{"formula": "orthorhombic Ru₆Ti₅Sb", "sg": "Immm", "case": "neutral V_Ru center (next to 6 Ru, 1 Sb and 7 Ti), 24-atom supercell", "xc": "r²SCAN", "average displacement of first-nearest-neighbor atoms away from the defect site [angstrom]": -0.029, "largest displacement of a host atom [angstrom]": 0.142}
{"formula": "tetragonal Ga₄AuRh₃La₂", "sg": "P4̄m2", "case": "neutral Au_La center, 30-atom supercell", "xc": "r²SCAN", "average displacement of first-nearest-neighbor atoms away from the defect site [angstrom]": -0.021, "largest displacement of a host atom [angstrom]": 0.158}
{"formula": "trigonal AlGa₂PAs₂", "sg": "P3m1", "case": "neutral V_Al center (next to 1 As and 3 P), 48-atom supercell", "xc": "r²SCAN", "average displacement of first-nearest-neighbor atoms away from the defect site [angstrom]": -0.003, "largest displacement of a host atom [angstrom]": 0.224}
{"formula": "orthorhombic ordered Sn₀.₀₆₂₅Si₀.₄₃₇₅Ge₀.₅", "sg": "Pmm2", "case": "neutral Si_Ge center (site 3 of 6), 32-atom supercell", "xc": "r²SCAN", "average displacement of first-nearest-neighbor atoms away from the defect site [angstrom]": -0.033, "largest displacement of a host atom [angstrom]": 0.036}
{"formula": "orthorhombic VTiO₄", "sg": "Pmc2₁", "case": "neutral v_V center, 24-atom supercell", "xc": "r²SCAN", "average displacement of first-nearest-neighbor atoms away from the defect site [angstrom]": 0.347, "largest displacement of a host atom [angstrom]": 0.791}
{"formula": "orthorhombic FeMn₃Nb₄", "sg": "Pmmm", "case": "neutral Nb_Mn center (site 2 of 2), 32-atom supercell", "xc": "PBEsol", "average displacement of first-nearest-neighbor atoms away from the defect site [angstrom]": 0.043, "largest displacement of a host atom [angstrom]": 0.047}
{"formula": "trigonal PtSrBa", "sg": "P3m1", "case": "neutral V_Ba center, 27-atom supercell", "xc": "r²SCAN", "average displacement of first-nearest-neighbor atoms away from the defect site [angstrom]": 0.057, "largest displacement of a host atom [angstrom]": 0.075}
{"formula": "Hg2InAlCl4", "sg": "Cm", "case": "neutral Cl vacancy (site 3 of 3), 32-atom cell", "xc": "r²SCAN", "average displacement of first-nearest-neighbor atoms away from the defect site [angstrom]": -0.306, "largest displacement of a host atom [angstrom]": 1.503}
{"formula": "trigonal Sn₃Hf₂S₁₀", "sg": "P3̄m1", "case": "neutral V_S center (site 5 of 5), 45-atom supercell", "xc": "r²SCAN+D3(BJ)", "average displacement of first-nearest-neighbor atoms away from the defect site [angstrom]": 0.049, "largest displacement of a host atom [angstrom]": 0.659}
{"formula": "hexagonal ordered Sr₀.₅Ca₀.₅Pd₂In", "sg": "P6̄m2", "case": "neutral V_Sr center, 32-atom supercell", "xc": "r²SCAN", "average displacement of first-nearest-neighbor atoms away from the defect site [angstrom]": -0.060, "largest displacement of a host atom [angstrom]": 0.462}
{"formula": "tetragonal Ga₂CuRh₂MnTi₂", "sg": "P4̄m2", "case": "neutral Mn_Rh center (8-fold site), 32-atom supercell", "xc": "r²SCAN", "average displacement of first-nearest-neighbor atoms away from the defect site [angstrom]": -0.067, "largest displacement of a host atom [angstrom]": 0.073}
{"formula": "LaAl2C2", "sg": "P-3m1", "case": "neutral La vacancy, 30-atom cell", "xc": "r²SCAN", "average displacement of first-nearest-neighbor atoms away from the defect site [angstrom]": -0.023, "largest displacement of a host atom [angstrom]": 0.095}
{"formula": "triclinic Ni₅Rh₄Fe₄", "sg": "P1̄", "case": "neutral V_Rh center, 26-atom supercell", "xc": "PBEsol", "average displacement of first-nearest-neighbor atoms away from the defect site [angstrom]": -0.045, "largest displacement of a host atom [angstrom]": 0.119}
{"formula": "cubic Mg₂Si", "sg": "Fm3̄m", "case": "neutral Mg_Si center, 48-atom supercell", "xc": "r²SCAN", "average displacement of first-nearest-neighbor atoms away from the defect site [angstrom]": 0.091, "largest displacement of a host atom [angstrom]": 0.091}
{"formula": "rhombohedral Co₈FeHf₃", "sg": "R3m", "case": "neutral Co_Hf center (next to 12 Co, 1 Fe and 3 Hf), 36-atom supercell", "xc": "PBEsol", "average displacement of first-nearest-neighbor atoms away from the defect site [angstrom]": -0.059, "largest displacement of a host atom [angstrom]": 0.248}
{"formula": "tetragonal Ag₂Pd₉Nb", "sg": "P4/mmm", "case": "neutral Ag_Pd center (site 2 of 4), 24-atom supercell", "xc": "r²SCAN", "average displacement of first-nearest-neighbor atoms away from the defect site [angstrom]": 0.009, "largest displacement of a host atom [angstrom]": 0.013}